Computed values

[r2SCAN] CuTa4Se8 (P63/mmc): spectral width of the indefinite-permittivity range = 0.00 eV, mean ε2 over 800–2500 nm (interband only, no Drude term) = 9.4
[r2SCAN] CaRh3GaSn (P-6m2): spectral width of the indefinite-permittivity range = 0.00 eV, mean ε2 over 800–2500 nm (interband only, no Drude term) = 31
[r2SCAN] Sr2Ir4Sn3Bi (P-4m2): spectral width of the indefinite-permittivity range = 0.00 eV, mean ε2 over 800–2500 nm (interband only, no Drude term) = 39
[r2SCAN] LaRhPtSn2 (P4/nmm): spectral width of the indefinite-permittivity range = 0.00 eV, mean ε2 over 800–2500 nm (interband only, no Drude term) = 35
[r2SCAN] Sr2Cu4Ge3Sb (P-4m2): spectral width of the indefinite-permittivity range = 0.00 eV, mean ε2 over 800–2500 nm (interband only, no Drude term) = 33
[r2SCAN] Sr2Pt3GaSn4 (P-4m2): spectral width of the indefinite-permittivity range = 0.00 eV, mean ε2 over 800–2500 nm (interband only, no Drude term) = 32
[r2SCAN] Sr2Pd3CuSn4 (P-4m2): spectral width of the indefinite-permittivity range = 0.00 eV, mean ε2 over 800–2500 nm (interband only, no Drude term) = 32
[r2SCAN] La5CoZn2 (Pbam): spectral width of the indefinite-permittivity range = 0.00 eV, mean ε2 over 800–2500 nm (interband only, no Drude term) = 42
[r2SCAN] La3Ga2Si4 (C2/m): spectral width of the indefinite-permittivity range = 0.00 eV, mean ε2 over 800–2500 nm (interband only, no Drude term) = 32
[r2SCAN] BaSr5Mg6 (Cmmm): spectral width of the indefinite-permittivity range = 0.00 eV, mean ε2 over 800–2500 nm (interband only, no Drude term) = 20
[r2SCAN] V3Rh (Immm): spectral width of the indefinite-permittivity range = 0.00 eV, mean ε2 over 800–2500 nm (interband only, no Drude term) = 65
[r2SCAN] Ba2PdAuIn4 (Amm2): spectral width of the indefinite-permittivity range = 0.00 eV, mean ε2 over 800–2500 nm (interband only, no Drude term) = 30